Formula	Symmetry	System	Method	Remark	Energy of substitution [eV]
BaCu2In	R-3m	Sn substituting for In, 1 in 8	BEEF-vdW	doubtful: it includes the strain energy of another functional's geometry	-0.4
Sr2AgSn5	I4mm, #107	substitutional Ge on the Sn site (8-fold site), 1 of 20 replaced	r2SCAN+SOC	doubtful: it includes the strain energy of another functional's geometry	0.1
Pd2P2O7 (palladium pyrophosphate)	C2/c, #15	substitutional Ga on the Pd site (site 2 of 2), 1 of 8 replaced	PET-OMat-S (machine-learned potential)	-	-2.5
ScHfN2	P4/mmm, #123	substitutional Sn on the Hf site, 1 of 8 replaced	PBEsol	-	6.3
B1 scandium monosulfide	-	substitutional Mn on the Sc site, 1 of 16 replaced	r2SCAN	-	2.1
Hf4CN2	I-4m2, #119	substitutional Cl on the N site (site 1 of 2), 1 of 10 replaced	MACE-MPA-0 (machine-learned potential)	-	3.7
Ca3PdAl3Ge2	P31m	Si substituting for Ge, 1 in 6	r2SCAN	-	0.4
bixbyite indium oxide	Ia-3, #206	substitutional Ag on the In site (site 1 of 2), 1 of 16 replaced	SCAN+rVV10	doubtful: it includes the strain energy of another functional's geometry	5.0
Cu2ZnSiSe2Te2	C2, #5	substitutional B on the Si site, 1 of 4 replaced	LDA	doubtful: it includes the strain energy of another functional's geometry	1.0
Ni6SiSb	P4/mmm, #123	substitutional Bi on the Sb site, 1 of 4 replaced	HSE06	-	1.3
MgPd2Ag	P4/mmm, #123	substitutional Au on the Pd site, 1 of 16 replaced	HSE06	-	0.2
Hg5ZnTe6	P3m1, #156	substitutional Cd on the Hg site (site 3 of 5), 1 of 15 replaced	PBEsol	-	-0.4
WMo2S3Se3	P3m1	Ta substituting for Mo (next to 3 S and 3 Se), 1 in 8	r2SCAN+rVV10	-	-0.6
Cs2Mo3As3	P-6m2, #187	substitutional Si on the As site (site 2 of 2), 1 of 12 replaced	BEEF-vdW	doubtful: it includes the strain energy of another functional's geometry	1.3
Hf2NbC3	P-3m1	Zr substituting for Nb, 1 in 4	BEEF-vdW	-	-0.6
Y2Ni3TiGe4	P-4m2, #115	substitutional Mn on the Ni site (8-fold site), 1 of 12 replaced	SevenNet-l3i5 (machine-learned potential)	-	0.6
Sb2S2Se	R3m, #160	substitutional Cl on the Se site, 1 of 7 replaced	MACE-MPA-0 (machine-learned potential)	doubtful: it includes the strain energy of another functional's geometry	-0.8
Sc3Ni2Ga	P4/mmm, #123	substitutional Co on the Ni site, 1 of 8 replaced	HSE06	-	0.8
thortveitite-type lutetium pyrosilicate	-	substitutional La on the Lu site, 1 of 6 replaced	HSE06	-	0.2
In4Ga2Te3Se3	P3m1, #156	substitutional P on the Te site (site 3 of 3), 1 of 9 replaced	BLYP+D3	doubtful: it includes the strain energy of another functional's geometry	0.9
V2Ir3Al	P4/mmm	In substituting for Al, 1 in 4	PET-OMat-S (machine-learned potential)	-	2.4
cubic titanium trialuminide	-	substitutional Ge on the Al site, 1 of 24 replaced	SevenNet-0 (machine-learned potential)	-	0.1
MoBiF6	R-3, #148	substitutional Sb on the Bi site, 1 of 4 replaced	r2SCAN+rVV10	-	0.9
PdAgO3	Cmmm	C substituting for O (3-fold site), 1 in 18	r2SCAN+rVV10	doubtful: it includes the strain energy of another functional's geometry	3.7